{"formula": "Al3As2Sb", "sg": "I-4m2", "xc": "HSEsol", "calculated smallest direct gap [eV]": 1.868}
{"formula": "cubic HfZr3CN3", "sg": "Pm-3m", "xc": "HSE03", "Poisson's ratio (Hill average)": 0.218, "longitudinal speed of sound in a polycrystal [km/s]": 7.691, "transverse speed of sound in a polycrystal [km/s]": 4.617, "elastic Debye temperature [K]": 663.2}